Computed values

With LDA on rescaled PBEsol geometries, we obtain for the [001]-oriented step edge on the (110) face of Rh in Fm-3m (no reconstruction, monolayer-high, from the (430) vicinal surface with 9.3 Å wide terraces) (remark: rough, as it depends on the slab's thickness; such dipoles came out smaller than the few measured ones) a step-induced dipole moment μ per edge repeat (μ > 0 lowers the work function) of 0.024 D.
Calculations on the densely packed step exposing a triangular microfacet (step B) on the (111) facet of Ni in Fm-3m (no reconstruction, monolayer-high, from the (775) vicinal surface with 13.4 Å wide terraces) with RPBE on rescaled PBEsol geometries (remark: such dipoles came out smaller than the few measured ones) yield a step-induced dipole moment μ per edge repeat (μ > 0 lowers the work function) of 0.153 D.
With r2SCAN+rVV10 on rescaled PBEsol geometries, we obtain for the densely packed step exposing a triangular microfacet (step B) on the (111) facet of Pt in Fm-3m (no reconstruction, monolayer-high, from the (331) vicinal surface with 5.6 Å wide terraces) (remark: such dipoles came out smaller than the few measured ones) a step-induced dipole moment μ per edge repeat (μ > 0 lowers the work function) of 0.177 D.
Calculations on the close-packed A-type step (square microfacet) on the Ti-terminated (111) surface of titanium nitride (TiN) in Fm-3m (stepped (335) surface, 9.5 Å terraces separated by unreconstructed monolayer-high steps, edge termination favored by PBEsol at the middle of the chemical potential range, least coordinated site N with 3 neighbors, 1.3 N atoms per period above the bulk-plus-terrace count) with r2SCAN+rVV10 on rescaled PBEsol geometries (remark: run without spin, though a magnetic state lies lower; such dipoles came out smaller than the few measured ones) yield a step-induced dipole moment μ per edge repeat (μ > 0 lowers the work function) of 0.390 D.
With LDA on rescaled PBEsol geometries, we obtain for the [0-11] step (for a miscut toward (100)) on the (211) surface of W in Im-3m (no reconstruction, monolayer-high, from the (311) vicinal surface with 7.3 Å wide terraces) (remark: such dipoles came out smaller than the few measured ones) a step-induced dipole moment μ per edge repeat (μ > 0 lowers the work function) of 0.195 D.